Simulation summary

Task: estimate the optB88-vdW//r2SCAN+rVV10 result for the reaction [C4H7O]* + Mo(CO)6 → [C4H7O]Mo(CO)5* + CO at a full inhibitor layer of butanal (bound by butanal → C4H7O* + ½ H2; 4.0 per nm²) on bare W(110) slab (cell footprint 1.48 nm²) (remark: not checked against measurements).
Answer: energy of the adsorbed products relative to the separated reactants 1.29 eV

Q: What does DFT-r2SCAN give for an H on metal at interstitial H (charge -1) in non-crystalline InGaZnO₄ (remark: such values missed their lab check, which had only other elements; a learned potential made the glass; some sites aren't minima in HSE06; some sites include a lasting rearrangement of the glass; most sites probably have a lower form)?
A: The average absolute value of C_Q(²H) across 63 sites is 0.062 MHz, the smallest absolute ²H quadrupole coupling constant C_Q among 63 sites is 0.024 MHz, the ²H nuclear quadrupole coupling constant C_Q (absolute value, maximum over 63 sites) is 0.105 MHz, the ²H NQCC (C_Q) magnitude scatter (1σ, N = 63 sites) is 0.017 MHz, the size of the quadrupole coupling C_Q of ²H (mean over the 4 sites where it's bonded to 1 Ga) is 0.073 MHz and the size of the quadrupole coupling C_Q of ²H (mean over the 15 sites where it's bonded to 1 Ga and 1 Zn) is 0.065 MHz.

Task: estimate the transition-state theory on rev-vdW-DF2//r2SCAN+rVV10 result for the reaction O-H* + Ru(tmm)(CO)3 → O-Ru(CO)3(tmm·H)* (Ru(tmm)(CO)3 = tricarbonyl(trimethylenemethane)ruthenium) at a full inhibitor layer of bis(dimethylamino)dimethylsilane (bound by SiMe2(NMe2)2 + H* → SiC4H12N* + C2H7N; 1.7 per nm²) on amorphous HfO₂ film surface with an areal OH density of 6.7/nm² (1.19 nm² slab cell, gas phase at 10 Pa) (remark: not checked against measurements; one patch of a glass that a learned potential made; the product can fall back, so it assumes a further step that takes 1 s; with estimated vibrations).
Answer: log10 of the net rate per site in s⁻¹ at 150 °C, ignoring competing reactions -31.2, log10 of the net rate per site in s⁻¹ at 250 °C, ignoring competing reactions -28.0 and log10 of the net rate per site in s⁻¹ at 350 °C, ignoring competing reactions -25.8

Task: estimate the rev-vdW-DF2 result for gaseous C24H54O3Si3 (SMILES CC(C)(C)[Si]1(C(C)(C)C)O[Si](C(C)(C)C)(C(C)(C)C)O[Si](C(C)(C)C)(C(C)(C)C)O1) (from the crystal with space group R-3c, 2 formula units per primitive cell).
Answer: electric dipole moment 0.01 D, average silicon–oxygen bond length 1.673 Å and average silicon–carbon bond length 1.924 Å

Q: What does HSE06 on r2SCAN geometries give for an O atom (bonded to 2 Ga and 2 Zn; 2.94 Å from the defect) at an O vacancy (charge +2; the missing O was bonded to 1 Ga and 3 Zn; nearest metals Zn at 2.2 Å, Zn at 2.4 Å, Ga at 2.4 Å, Zn at 2.6 Å and Ga at 3.1 Å) in non-crystalline In–Ga–Zn oxide with [In]:[Ga]:[Zn] = 1:1:4 (remark: such values missed their lab check; a learned potential made the glass)?
A: The ¹⁷O quadrupolar coupling constant C_Q is 3.49 MHz.

Task: estimate the rev-vdW-DF2 with spin-orbit coupling result for a stack of 5 WS₂ monolayers arranged as AbA BaB AcA CbC BcB (stacking listed bottom to top, anions in uppercase) (remark: not checked against measurements).
Answer: energy of the conduction band bottom at 0.53 of the Γ-to-K line with the top-side vacuum level set to zero -4.462 eV, wavefunction weight on layer 1 from the bottom at the conduction band edge E_c 10 %, wavefunction weight on layer 2 from the bottom at the conduction band edge E_c 47 %, wavefunction weight on layer 3 from the bottom at the conduction band edge E_c 30 %, wavefunction weight on layer 4 from the bottom at the conduction band edge E_c 11 % and wavefunction weight on layer 5 from the bottom at the conduction band edge E_c 2 %

Q: What does r2SCAN+rVV10 give for HfCl4 adsorbed on a full inhibitor layer of butanethiol (bound by BuSH + OH* → C4H9S* + H2O; 3.0 per nm²), less one molecule per cell, on hydroxylated monoclinic ZrO2(-111), with 4.5 bridging OH per nm² (1.33 nm² cell) (remark: not checked against measurements)?
A: The adsorption energy for molecular (undissociated) adsorption, negative if favourable is -2.77 eV.

Q: What does optB86b-vdW on r2SCAN geometries give for Coᵢ migration in titanium disilicide (Fddd) (axes labelled in order of increasing length, a to c)?
A: The local magnetic moment on Co in the transition state is 0.0 μB.

Q: What does r2SCAN+rVV10 give for one Ga atom on free-standing pristine monolayer InSe (remark: this method missed its lab check; may not be converged)?
A: The E_ads at the most favorable site, referenced to the isolated atom, positive for binding is 1.03 eV, the E_TS (through-sheet penetration, free atom = 0) is 0.08 eV, the energy relative to bulk Ga at its deepest site is 2.00 eV and the energy of the penetration transition state referenced to bulk Ga is 3.11 eV.

Q: What does HISS give for a Zn-on-Si substitution (ZnSi) in β-silicon nitride (P6₃/m) (N↑ − N↓ equivalent to 1 μB at q = -1 and 0 μB at q = -2)?
A: The ΔQ (-1/-2) is 1.22 amu^½ Å and the peak atomic displacement for the -1/-2 charge-state pair is 0.10 Å.

Task: estimate the DD-RSH-CAM result for a Ni-on-In substitution (NiIn) in indium arsenide (remark: this charge state isn't settled).
Answer: minimum Ni–As interatomic distance in charge state -1 2.49 Å and off-centre displacement of the Ni atom at charge -1 0.06 Å

Q: What does DFT-r2SCAN give for the recoil ejection of O from the surface of monolayer of MoS2, then modified (S replaced by O: 0.7 per nm²) (kick along the outward normal to the O atom, which has 3 O-Mo bonds to the surface and lies 0.54 Å below the highest atom, 1.40 nm² cell at 0 K)?
A: The mean length of its O-Mo bonds to the surface (before the kick) is 2.07 Å, the Bader charge on the kicked O atom before the kick is -0.94 e and the mean partial charge from Bader analysis on the molybdenum attached to it before momentum transfer is 1.25 e.

Task: estimate the transition-state theory on rev-vdW-DF2//r2SCAN+rVV10 result for MoCl5 adsorbed on a full inhibitor layer of butyl(dimethylamino)dimethylsilane (bound by SiMe2(nBu)(NMe2) + H* → SiC6H15* + C2H7N; 2.1 per nm²) on amorphous SiO₂ film surface with an areal OH density of 4.1/nm² (cell footprint 1.45 nm²) (remark: not checked against measurements; one patch of a glass that a learned potential made; the slab has a lower form; with estimated vibrations).
Answer: activation energy for molecular desorption from the Arrhenius equation at 400 °C 0.46 eV, log10 of the first-order rate constant for molecular desorption in s⁻¹ at 250 °C 12.1 and log10 of the first-order rate constant for molecular desorption in s⁻¹ at 400 °C 13.1

Task: estimate the r2SCAN + Boltzmann transport with a constant relaxation time result for AlB2 (P6/mmm) (r2SCAN structure) (remark: this method missed its lab check on Hall coefficients for a constant mean free path).
Answer: ordinary low-field Hall coefficient R_H for B ∥ a at 295 K (negative for electrons) -1.35 ×10⁻¹⁰ m³/C, normal Hall coefficient at 295 K in a weak magnetic field parallel to c (negative for n-type conduction) 0.623 ×10⁻¹⁰ m³/C and directional mean of the ordinary Hall coefficient for ω_cτ ≪ 1 at 295 K (R_H < 0 for electrons) -0.690 ×10⁻¹⁰ m³/C

Task: estimate the transition-state theory on r2SCAN+rVV10 result for a single Mo adatom on Ir(111) (remark: this method missed its lab check on barriers).
Answer: adatom hop rate per path along the easy diffusion direction at 25 °C 710 s⁻¹, adatom hop rate per path along the easy diffusion direction at 100 °C 63000 s⁻¹, adatom hop rate per path along the easy diffusion direction at 250 °C 1.1e+07 s⁻¹ and adatom hop rate per path along the easy diffusion direction at 400 °C 1.8e+08 s⁻¹

Task: estimate the harmonic transition-state theory on optB88-vdW//rev-vdW-DF2 result for H₂_ads → 2 H_ads on MoSi₂(112) (tetragonal, Si-terminated, H precoverage 9.7 nm⁻²) (1.24 nm² of surface per periodic cell) (remark: the same calculation in rev-vdW-DF2 missed its lab check on clean surfaces' barriers; the barrier may be too high, as the path starts above the reactants' lowest state; the surface itself rearranges; the layer rearranges into a higher form than its reference, and a lower one may exist; DFT didn't follow the whole path).
Answer: lg(k_fwd/s⁻¹) at 200 °C -4.1, lg(k_fwd/s⁻¹) at 300 °C -1.6, lg(k_fwd/s⁻¹) at 400 °C 0.1 and common logarithm of the reaction probability per surface collision from the gas phase at 300 °C, layer blocking not included -12.8

Q: What does DFT-r2SCAN give for Al solute at the Σ9(114)[11̄0] STGB in bcc Mo (X_Mo substitutional at the GB, distance to GB plane 1.5 Å, one X atom per 0.84 nm²) (remark: this method missed its lab check)?
A: The segregation energy ΔE_seg from a bulk Mo substitutional site (negative if bound) is 0.02 eV.

Task: estimate the rev-vdW-DF2 result for the splitting of surface-bound HCHO into surface-bound HCO and one hydrogen adatom on the (001) face of beta-Mo₂N terminated by molybdenum and nitrogen.
Answer: transition-state C–H bond length for the bond being broken 1.72 Å, transition-state imaginary-mode wavenumber with immobile slab atoms, sign dropped 695 cm⁻¹, net QTAIM charge on the adsorbate in the transition state -1.12 e and change in forward activation energy on including zero-point energy -0.11 eV

Q: What does PBEsol on HSE06 geometries give for a vacancy of Hf next to a vacancy of O in HfSiO4 (I41/amd) (charge -3, spin 1/2, about Cs symmetry, nucleus: Hf with 7 O at 1.97 to 2.28 Å, 3.11 Å from the atom with the most spin)?
A: The local spin population from Voronoi analysis is 0.051 electrons.

Q: What does DFT-r2SCAN give for gallium nitride (P6₃mc) (wurtzite, (0001)[11̄00] shear, all other stress components relaxed)?
A: The energy increase ΔE relative to the unsheared crystal at 1.4% shear strain is 0.7 meV per atom, the energy increase ΔE relative to the unsheared crystal at 3.5% shear strain is 4.2 meV per atom, the energy increase ΔE relative to the unsheared crystal at 7% shear strain is 16.7 meV per atom, the energy increase ΔE relative to the unsheared crystal at 10.5% shear strain is 37.3 meV per atom, the energy increase ΔE relative to the unsheared crystal at 14% shear strain is 65.5 meV per atom and the energy increase ΔE relative to the unsheared crystal at 17.5% shear strain is 100.6 meV per atom.

Task: estimate the DFT-r2SCAN result for a B-on-Si substitution (BSi) in disilicon dinitride oxide (Cmc2₁) (charge -1, atom: O with 1 B at 1.48 Å and 1 Si at 1.60 Å, 1.5 Å from the defect).
Answer: ground-state partial charge on oxygen from Bader analysis -1.62 e and O Bader charge variation ΔQ with respect to the perfect lattice 0.02 e

Q: What does r2SCAN with half a core hole give for an O atom (neighbours Ga at 1.88 Å (which has 4 O), Zn at 2.03 Å (4 O), Zn at 2.05 Å (4 O); 3.58 Å from the defect) at an O vacancy (charge +2; the missing O was bonded to 1 In and 2 Ga; nearest metals In at 1.8 Å, Ga at 2.1 Å, Ga at 2.9 Å, Zn at 3.2 Å and Ga at 3.3 Å) in non-crystalline In–Ga–Zn oxide with [In]:[Ga]:[Zn] = 1:2:1 (broadening of 1 eV, energy axis shifted so the ZnO peak matches experiment) (remark: such values missed their lab check; a learned potential made the glass)?
A: The photon energy at which the O K-edge absorption cross section first reaches 0.25 Mb is 532.35 eV, the O K-edge absorption centroid position in the 528–548 eV window is 538.53 eV, the energy of the 1st of 3 peaks in the oxygen K-edge X-ray absorption spectrum is 534.5 eV, the O K-edge NEXAFS peak energy (2nd peak out of 3) is 537.5 eV and the energy of the 3rd of 3 peaks in the O K-edge XAS spectrum is 544.1 eV.

Task: estimate the B2GP-PLYP-D3(BJ)//ωB97X-D3(BJ) result for the gas-phase reaction e + Ni(C₂H₄)(CO)₃ → CO⁺ + Ni(C₂H₄)(CO)₂ + 2e (remark: not checked against measurements).
Answer: 0 K thermochemical limit for the reaction 15.30 eV

Q: What does ωB97M-V//r2SCAN+rVV10 give for the reaction In(OCH3)* + F* + CH3OH(g) → In(OCH3)2* + HF(g) at a top In atom (originally bonded to 6 F) on InF₃(011̄2) (simulation cell with a 1.17 nm² cross-section parallel to the surface) (remark: not checked against measurements)?
A: The reaction energy of the ligand's uptake is 0.19 eV.